Simulation summary

| crystal | symmetry | system | lab value | method | result |
|---|---|---|---|---|---|
| rhombohedral ordered GaP₀.₂As₀.₈ | R3m | - | GaP0.2As0.8 (alloy, F-43m): band gap = 1.67 eV (polycrystal, 1e+17 carriers per cm³, 300 K, direct, electroreflectance) | r²SCAN | calculated band gap 0.81 eV |
| rhombohedral Cl12 In1 K4 Ta1 | R-3m | biaxial ε_∥ = -3%, (0001) plane | - | GGA-PBEsol | average volume per atom 26.9 A^3/atom |
| trigonal Al2 Ga3 In1 N6 | P3m1 | biaxial ε_∥ = +1.2%, (0001) plane | - | GGA-PBE | average volume per atom 12.3 A^3/atom |
| cubic ordered AlAs₀.₂₅Sb₀.₇₅ | P-43m | - | - | PBE+D3(BJ) | bulk modulus B 58 GPa |
| W4Se7S | Cm | -3% biaxial strain in the (001) plane, other dimensions held | - | PET-OMAD-S+D3(BJ) (machine-learned potential) | total energy per atom referenced to zero strain 21.30 meV per atom; average in-plane stress (σ_xx + σ_yy)/2 (tensile > 0) -6.831 GPa |
| tetragonal Hf4 N5 Nb1 | I4/mmm | - | - | PET-MAD-S 1.6 (machine-learned potential) | enthalpy of formation -1.77 eV/atom |
| tetragonal Br4 Cu1 Li1 Rb1 | I-4m2 | - | - | GGA-PBEsol | crystal density 3.310 g cm⁻³; mean NN distance 2.582 Å; lattice parameter a 7.073 Å; unit cell dimension c 9.539 Å; mean bond length between the Li site and its 4 nearest neighbours 2.598 Å |
| CaAgGe | P-62m | - | - | GGA-PBEsol | enthalpy of formation -0.46 eV/atom |